* P₂S₆Ti (space group #43), (1 0 0) surface plane, outermost layer a half-occupied layer of S, subsurface S, P, a half-occupied layer of S and Ti, from the bulk band edges: r²SCAN ionization energy 6.31 eV
* MgO₄PtZn (space group #74), (1 0 1) surface plane, outermost layer a half-occupied layer of Mg, subsurface Zn, from the bulk band edges: r²SCAN ionization energy 4.04 eV
* beta-Ga2Se3 (space group Cc), (010) surface, ending in Se over GaSe, from the bulk band edges: HSE06 ionization energy 5.94 eV
* AlF₆InV (space group #149), (11-20) surface plane, outermost layer F, subsurface F, from the bulk band edges: HSE06 ionization energy 5.06 eV
* ZrCuSiAs-type AsLaOZn, (1 0 1) surface plane, outermost layer La, subsurface ZnO, from the bulk band edges: r²SCAN ionization energy 2.84 eV
* ZnNi4O5 (space group C2/m), (101) surface, ending in ZnNi4O5 over ZnNi4O5, from the bulk band edges: HSE06 ionization energy 5.65 eV
* C₂₈H₂₈Cu₂I₂N₆S₂ (space group #2), (0 0 1) surface plane, outermost layer 2 H (out of CH₂), subsurface a half-occupied layer of H, N, C, C, C, S (out of HS) and CH, from the bulk band edges: r²SCAN+rVV10 ionization energy 4.33 eV
* Cu4TiTe4 (space group I-42m), (112) surface, ending in Cu over 2 Cu, Cu and 4 Te, from the bulk band edges: r²SCAN ionization energy 5.14 eV
* Bi₄GeS₇ (space group #8), (0 1 0) surface plane, outermost layer Bi₄GeS₇, subsurface Bi₄GeS₇, from the bulk band edges: HSE06 ionization energy 5.23 eV
* Cs2HfF6 (space group P-3m1), (01-11) surface, ending in 2 F over F, from the bulk band edges: r²SCAN ionization energy 9.10 eV
* NiAlCr4S8 (space group F-43m), (110) surface, ending in S (out of CrS2) over CrS (out of CrS2), NiAlCr2S4 and CrS2, from the bulk band edges: r²SCAN ionization energy 5.72 eV
* GaO₆Tb₃ (space group #36), (0 1 0) surface plane, outermost layer 2 O, subsurface O, from the bulk band edges: r²SCAN (remark: 4f levels left out) ionization energy 7.03 eV
* barium molybdate(VI) (BaMoO₄) (space group #12), (0 1 0) surface plane, outermost layer 2 O (out of MoO₂), subsurface Mo (out of MoO₂) and Ba, from the bulk band edges: HSE06 ionization energy 8.54 eV
* LaNiSb (space group #216), (1 1 1) surface plane, outermost layer a half-occupied layer of La, subsurface Ni, from the bulk band edges: r²SCAN ionization energy 2.10 eV
* Hf₃O₈Si (space group #215), (1 1 0) surface plane, outermost layer HfSiO₄, subsurface 2 O, from the bulk band edges: HSE06 ionization energy 7.84 eV
* Ba₂LaNbO₆ (space group #12), (1 1 -1) surface plane, outermost layer O, subsurface 2 Ba, from the bulk band edges: r²SCAN ionization energy 4.03 eV
* As₄Cd₂SiSn (space group #82), (0 0 1) surface plane, outermost layer a half-occupied layer of CdSn, subsurface 2 As, from the bulk band edges: r²SCAN+rVV10 ionization energy 4.83 eV
* Ba₆S₈Zr (space group #225), (2 1 0) surface plane, outermost layer S, subsurface Ba₄S₂, from the bulk band edges: r²SCAN+rVV10 ionization energy 4.53 eV
* CH₃NH₃AsO₂·H₂O (space group #4), (1 0 1) surface plane, outermost layer 2 H, subsurface O, from the bulk band edges: r²SCAN+rVV10 ionization energy 4.91 eV
* La₁₁O₂₄Y₅ (space group #5), (0 0 1) surface plane, outermost layer LaO₂, subsurface Y₂O₂, LaO₂ and LaO₂, from the bulk band edges: HSE06 ionization energy 5.40 eV
* praseodymium metaphosphate (PrP₃O₉) (space group #20), (1 1 0) surface plane, outermost layer PrO, subsurface 2 O, from the bulk band edges: r²SCAN (remark: 4f levels left out) ionization energy 6.90 eV
* C₂H₅CuINS (space group #159), (11-20) surface plane, outermost layer Cu, subsurface Cu and I, from the bulk band edges: HSE06 ionization energy 6.00 eV
* GaAl2N3 (space group Cm), (111) surface, ending in Ga2AlN3 over Al3N3, from the bulk band edges: HSE06 ionization energy 6.55 eV
* GaO₆PtTa (space group #102), (1 0 0) surface plane, outermost layer 3 O, subsurface PtGaTa, from the bulk band edges: HSE06 ionization energy 8.65 eV
* Ga₇N₈Sc (space group #8), (0 2 1) surface plane, outermost layer Ga₄N₄, subsurface ScGa₃N₄, from the bulk band edges: HSE06 ionization energy 6.66 eV
* AgInSSe (space group #9), (1 1 0) surface plane, outermost layer Ag, subsurface Se, from the bulk band edges: r²SCAN+rVV10 ionization energy 5.52 eV
* In4As3P (space group P-43m), (110) surface, ending in In2As2 over In2AsP, from the bulk band edges: r²SCAN+rVV10 ionization energy 5.16 eV
* YBiO3 (space group Pnma), (010) surface, ending in half a plane of BiO over O, from the bulk band edges: r²SCAN ionization energy 4.87 eV
* SrB2S4 (space group R-3), (0001) surface, ending in Sr over 3 S, from the bulk band edges: HSE06 ionization energy 7.72 eV
* BaLa₂O₅Pd (space group #127), (1 0 1) surface plane, outermost layer La, subsurface 2 O, from the bulk band edges: HSE06 ionization energy 4.62 eV
* C₆H₁₅NO₈ (space group #4), (0 0 1) surface plane, outermost layer H (out of CH), subsurface H, N, a half-occupied layer of H, a half-occupied layer of H, H, C, C (out of CH) and H₂O, from the bulk band edges: r²SCAN+rVV10 ionization energy 4.75 eV
* ilmenite magnesium metastannate, (01-12) surface plane, outermost layer 2 O, subsurface MgSn, from the bulk band edges: HSE06 ionization energy 7.62 eV